Computed values

We ran r2SCAN with the coupling to phonons on MgZn2-type ScRe₂ and found that its r2SCAN Sommerfeld coefficient is 7.60 mJ/(mol K²).
We ran r2SCAN with the coupling to phonons on LaZn₂ in Imma, No. 74 and found that its r2SCAN Sommerfeld coefficient is 13.04 mJ/(mol K²).
When Nb4Be2C5 in P-3m1 is calculated with r2SCAN with the coupling to phonons, the r2SCAN Sommerfeld coefficient is 9.19 mJ/(mol K²).
We ran r2SCAN with the coupling to phonons on Er₄Pt₃Ga in Pmm2, No. 25 and found that its r2SCAN Sommerfeld coefficient is 15.30 mJ/(mol K²).
We ran r2SCAN with the coupling to phonons on KLa₂Sc₂Ru₂As₂O₅ in I4/mmm, No. 139 and found that its r2SCAN Sommerfeld coefficient is 4.87 mJ/(mol K²).
We ran r2SCAN with the coupling to phonons on Cu₄Ga₃Ge in R3, No. 146 and found that its r2SCAN Sommerfeld coefficient is 9.80 mJ/(mol K²).
We ran r2SCAN with the coupling to phonons on Sc₃Si₅ in P6̄2m, No. 189 and found that its r2SCAN Sommerfeld coefficient is 12.19 mJ/(mol K²).
When Zr₇N₆H₂ in R3̄m, No. 166 is calculated with r2SCAN with the coupling to phonons, the r2SCAN Sommerfeld coefficient is 17.25 mJ/(mol K²).
We ran r2SCAN with the coupling to phonons on HoOsB₂ in Pnma, No. 62 and found that its r2SCAN Sommerfeld coefficient is 5.22 mJ/(mol K²).
When TmMgGa in P6̄2m, No. 189 is calculated with r2SCAN with the coupling to phonons, the r2SCAN Sommerfeld coefficient is 0.79 mJ/(mol K²).
We ran r2SCAN with the coupling to phonons on ThB12 in Fm-3m and found that its r2SCAN Sommerfeld coefficient is 4.65 mJ/(mol K²).
We ran r2SCAN with the coupling to phonons on epsilon-Ag₃Sn in Pmmn, No. 59 and found that its r2SCAN Sommerfeld coefficient is 3.25 mJ/(mol K²).
We ran r2SCAN with the coupling to phonons on Ir₂Si in Fm3̄m, No. 225 and found that its r2SCAN Sommerfeld coefficient is 8.60 mJ/(mol K²).
We ran r2SCAN with the coupling to phonons on ZnTi₆N₄ in Cmcm, No. 63 and found that its r2SCAN Sommerfeld coefficient is 18.26 mJ/(mol K²).
When Hf₃Ti₂NbN₆ in Cm, No. 8 is calculated with r2SCAN with the coupling to phonons, the r2SCAN Sommerfeld coefficient is 16.85 mJ/(mol K²).
When Nd₈Th in I4/mmm, No. 139 is calculated with r2SCAN with the coupling to phonons, the r2SCAN Sommerfeld coefficient is 53.36 mJ/(mol K²).
We ran r2SCAN with the coupling to phonons on BaC in C2/m, No. 12 and found that its r2SCAN Sommerfeld coefficient is 3.84 mJ/(mol K²).
When Ac3ThBi4 in C2/m is calculated with r2SCAN with the coupling to phonons, the r2SCAN Sommerfeld coefficient is 7.04 mJ/(mol K²).
When Na₂Pt₃Pb₅ in Cmc2₁, No. 36 is calculated with r2SCAN with the coupling to phonons, the r2SCAN Sommerfeld coefficient is 19.78 mJ/(mol K²).
We ran r2SCAN with the coupling to phonons on YTh₃C₂As₂ in R3̄m, No. 166 and found that its r2SCAN Sommerfeld coefficient is 5.44 mJ/(mol K²).
When Ti₃Nb₂CN₄ in R3̄m, No. 166 is calculated with r2SCAN with the coupling to phonons, the r2SCAN Sommerfeld coefficient is 19.74 mJ/(mol K²).
We ran r2SCAN with the coupling to phonons on SrAlSn in P6₃mc, No. 186 and found that its r2SCAN Sommerfeld coefficient is 4.41 mJ/(mol K²).
We ran r2SCAN with the coupling to phonons on TiVMoB₆ in P6mm, No. 183 and found that its r2SCAN Sommerfeld coefficient is 11.43 mJ/(mol K²).
When Sc₆O₅N in Pmmm, No. 47 is calculated with r2SCAN with the coupling to phonons, the r2SCAN Sommerfeld coefficient is 18.84 mJ/(mol K²).
When Tm₅Pb₃Ge in C2/m, No. 12 is calculated with r2SCAN with the coupling to phonons, the r2SCAN Sommerfeld coefficient is 9.24 mJ/(mol K²).
We ran r2SCAN with the coupling to phonons on LiScTiB₆ in P6mm, No. 183 and found that its r2SCAN Sommerfeld coefficient is 8.65 mJ/(mol K²).
We ran r2SCAN with the coupling to phonons on Zr6NbN8 in Cm and found that its r2SCAN Sommerfeld coefficient is 12.99 mJ/(mol K²).
We ran r2SCAN with the coupling to phonons on Ho₄SnTe₃ in I4/mmm, No. 139 and found that its r2SCAN Sommerfeld coefficient is 9.66 mJ/(mol K²).
We ran r2SCAN with the coupling to phonons on Tb6IrSe5 in C2/m and found that its r2SCAN Sommerfeld coefficient is 24.39 mJ/(mol K²).
We ran r2SCAN with the coupling to phonons on AgIr₃O₈ in C2/m, No. 12 and found that its r2SCAN Sommerfeld coefficient is 13.86 mJ/(mol K²).
When TbAl in Pm-3m is calculated with r2SCAN with the coupling to phonons, the r2SCAN Sommerfeld coefficient is 1.79 mJ/(mol K²).
When NbMo₃N in P4/nmm, No. 129 is calculated with r2SCAN with the coupling to phonons, the r2SCAN Sommerfeld coefficient is 3.99 mJ/(mol K²).